DFT results

Task: estimate the r²SCAN result for fluorine incorporated interstitially at the coincidence phase boundary between (111)-oriented Al3Sc and (0001)-oriented ruthenium (areal solute density 1/0.87 nm⁻², commensurate 3:13 surface cells, θ = 16.1°, ε(Ru) = 2.7%, 2.7%) (remark: not checked against measurements; an idealized interface, with no sites tried inside the Ru; the conductor would break within itself first).
Answer: free-surface segregation energy from an interstitial site in bulk Al3Sc (negative if bound) (solute on the Ru fracture surface) -1.24 eV

Task: estimate the r²SCAN result for B interstitial at the coincidence-site-lattice interface between Al3Sc(111) and Ta-terminated TaN(0001) with the WC structure (Γ = 1/0.87 atoms/nm², 1:4 interface supercell, twisted by 0°, TaN lattice strained -1.6% and -1.6%) (remark: not checked against measurements; an idealized interface, with no sites tried inside the TaN; the host has moments that may be an artifact; the conductor would break within itself first).
Answer: EFS^seg, bulk Al3Sc interstitial site to TaN fracture surface (negative if bound) -1.46 eV